Simulation summary

When the (100) facet of ditantalum pentoxide (Ta2O5) in Pmmn (3.8 Å thick layer) is calculated with PET-OMAD-S+D3(BJ) (machine-learned potential) (remark: doubtful), the surface formation energy is 0.85 J m-2.

When a (110)-oriented intermetallic TiNbRu2 surface in P4/mmm (4.4 Å thick layer) is calculated with DFT (r2SCAN) (remark: doubtful: it includes the strain energy of another functional's geometry), the surface formation energy is 2.30 J m-2.

When the (110) surface of CoNiB in Fmmm (5.4 Å film) is calculated with DFT (PBE), the surface formation energy is 2.50 J m-2.

When the (010) facet of FeNiB2 (iron nickel boride) in Amm2 (7.1 Å thick layer) is calculated with RPBE (remark: doubtful: it includes the strain energy of another functional's geometry), the surface formation energy is 2.82 J m-2.

We ran SevenNet-0 (machine-learned potential) on a (100)-oriented AsMo2P surface in Pmn2_1 (9.8 Å thick layer) and found that its surface formation energy is 1.25 J m-2.

When a (001)-oriented intermetallic WMo2 surface in Fmmm (13.3 Å thick layer) is calculated with EAM (force field), the surface formation energy is 2.06 J m-2.

We ran PET-OMat-S (machine-learned potential) on the (100) facet of W2MoSi6 (tungsten molybdenum silicide) in C2/m (11.7 Å thick layer) and found that its surface formation energy is 2.21 J m-2.

We ran SevenNet-l3i5 (machine-learned potential) on the (010) facet of CrFeAs2 (chromium iron arsenide) in Pmc2_1 (6.0 Å thick layer) and found that its surface formation energy is 1.90 J m-2.

When the (110) facet of tantalum monoarsenide (TaAs) in I4_1md (4.9 Å thick layer) is calculated with DFT (r2SCAN), the surface formation energy is 1.60 J m-2.

We ran SevenNet-l3i5 (machine-learned potential) on a (11-20)-oriented layered lithium niobite surface (5.8 Å thick layer) and found that its surface formation energy is 1.78 J m-2.

We ran DFT (PBEsol) on a (001)-oriented Al2O7Si2 surface in C2/c (4.4 Å thick layer) and found that its surface formation energy is 1.53 J m-2.

We ran DFT (PBE) on the (001) facet of PdNiSi2 (palladium nickel silicide) in P2_1/m (11.8 Å thick layer) and found that its surface formation energy is 1.64 J m-2.

We ran PET-MAD-S 1.6 (machine-learned potential) on a (010)-oriented CHf2N3V2 surface in C2/m (7.7 Å thick layer) and found that its surface formation energy is 2.88 J m-2.

When the (10-10) surface of Sn3PtTe8 in P-3m1 (11.1 Å film) is calculated with DFT (PBEsol) (remark: doubtful: it includes the strain energy of another functional's geometry), the surface formation energy is 0.46 J m-2.

When the (100) facet of In3Ga2As5 (indium gallium arsenide) in Imm2 (8.4 Å thick layer) is calculated with DFT (r2SCAN), the surface formation energy is 0.59 J m-2.

We ran MACE-MPA-0 (machine-learned potential) on the (10-10) surface of Sc2In in P63/mmc (8.6 Å film) and found that its surface formation energy is 1.25 J m-2.